Computed values

## a-SiO$_2$ with an OH site density of 4.1 sites/nm², reaction nPrCOOH → C4H7O2* + H* (by O-H scission, opening one of the surface's Si-O bonds; nPrCOOH = butanoic acid), 1.45 nm² cell
HSE06-D3(BJ)//r²SCAN+rVV10 results
remark: r2SCAN+rVV10 missed its lab check on barriers; one patch of a glass that a learned potential made; the slab has a lower form
activation barrier from the adsorbed state: 1.26 eV
transition-state energy relative to the separated reactants: -0.10 eV

## underdense amorphous InGaZnO$_4$ of density 5.24 g/cm³, O atom (bonded to 1 Ga and 2 Zn; 3.27 Å from the defect) at interstitial H (charge -1; as H on metal; nearest metals Ga at 1.5 Å, Ga at 2.8 Å, Zn at 3.0 Å, Ga at 3.1 Å and Zn at 3.7 Å)
HSE06 on r²SCAN geometries results
remark: such values missed their lab check; a learned potential made the glass; usually not the lowest form at this charge
¹⁷O quadrupole coupling constant (C_Q): 4.91 MHz